First-principles data

Task: estimate the r2SCAN on r2SCAN+rVV10 geometries result for a C atom (in a molecule with no bond to the surface; bonded to H and 2 C; one of 5 alike) of intact adsorbed benzaldehyde on Ru(0001), with a full layer of H in fcc hollows (coverage 0.99 per nm²).
Answer: Bader charge of C (ground state) 0.01 e and range of the initial-state C 1s shifts over the like atoms (highest less lowest) 0.16 eV

Task: estimate the r2SCAN on r2SCAN+rVV10 geometries result for a C atom (in C12H29N3Ta; bonded to 3 H and C; C-C 1.52 Å; one of 6 alike) of reacted Ta(NtBu)(NEt2)3 (split into C12H29N3Ta (on O and Zr) and C4H10N (on Zr)) on bare (-111) surface of monoclinic ZrO₂ (coverage 0.56 per nm²) (remark: other products may be lower).
Answer: Bader charge of C (ground state) -0.01 e, Bader charge of C (with the core hole, counting its charge) -1.08 e, adsorbate's gain of Bader electrons with the core hole (which overstates the charge transfer) 0.12 and range of the initial-state C 1s shifts over the like atoms (highest less lowest) 0.31 eV

Task: estimate the r2SCAN on r2SCAN+rVV10 geometries result for a C atom (bonded to O and 2 C, and to Ir of the surface; C-O 1.44 Å, C-C 1.50 to 1.51 Å, C-surface Ir 2.18 Å; one of 2 alike) of intact adsorbed Ir(acac)3 on uncovered (111) face of iridium (coverage 0.63 per nm²).
Answer: Bader charge of C (ground state) 0.39 e, Bader charge of C (with the core hole, counting its charge) -0.53 e, adsorbate's gain of Bader electrons with the core hole (which overstates the charge transfer) 0.92 and range of the initial-state C 1s shifts over the like atoms (highest less lowest) 0.10 eV

Task: estimate the r2SCAN on r2SCAN+rVV10 geometries result for a C atom (bonded to H and 2 C) of intact adsorbed pyrrole on clean anatase TiO₂(101) surface (coverage 0.86 per nm²).
Answer: Bader charge of C (ground state) -0.10 e, Bader charge of C (with the core hole, counting its charge) -1.22 e and adsorbate's gain of Bader electrons with the core hole (which overstates the charge transfer) 0.12